Formula	System	Theory	Remark	Platinum 4f7/2 electron binding energy below the Fermi level after calibration against a single experimental peak [eV]	Pt 4f7/2 CLS relative to the substrate component [eV]	Pt 4f7/2 core-level shift excluding final-state screening, relative to the same line of the substrate [eV]	Pt 4f7/2 core-level shift from the substrate line (final-state part only) [eV]
adsorbate-free Pt (111) facet	surface Pt atom (bonded to 9 Pt, and to Cl of the adsorbate; level with the adsorbate-free surface's top heavy atom; one of 3 alike) beside the adsorbed product of the step MoO2Cl2 → MoO2Cl* + Cl*, adsorbed at an areal density of 0.94/nm²	r2SCAN ΔSCF on r2SCAN+rVV10 geometries	its lab check passed, but had no case like this; the program warned about the relaxation's electronic state; the product may have lower forms	70.96	-0.10	-0.21	0.11